First-principles data

| Crystal | Functional | Remark | Result |
|---|---|---|---|
| a single Ir adatom on Ir(111) with Al in a quarter of its top layer | GGA-PBEsol | not checked against measurements; the added element's arrangement is assumed | hopping barrier along the easiest diffusion direction 0.366 eV |
| deposition of TiSi2(s) from TiCl4(g) and 8 SiH3Cl(g), releasing 6 SiCl2(g) and 12 H2(g) | optB88-vdW//rev-vdW-DF2 | this method missed its lab check, putting depositions too far uphill | ΔE_rxn (electronic) 8.15 eV; reaction free energy at 200 °C with each gas at 1 bar 2.27 eV; reaction free energy at 300 °C with each gas at 1 bar 1.19 eV; reaction free energy at 400 °C with each gas at 1 bar 0.09 eV |